Simulation summary

When an ordered monolayer of the thiol C6H5F9S (R-SH → RS* + ½ H2, R = 1H,1H,2H,2H-perfluorohexyl) on uncoated NiAl(110) substrate is calculated with rev-vdW-DF2 (remark: this kind of calculation missed its lab check), the packing density with the lowest energy per molecule (out of 2.47, 2.89 and 3.46) is 3.46 molecules/nm².

We ran PBEsol ΔSCF on r2SCAN+rVV10 geometries on a C atom (bonded to 3 H and C; one of 2 alike) of intact adsorbed AlMe2(OiPr) on bare GaAs (110) substrate (surface coverage 0.74 nm⁻²) (remark: its lab check passed, but had no case like this) and found that its core-level C 1s binding energy (from the vacuum level of the adsorbate-free surface, calibrated to one measured line) is 289.55 eV.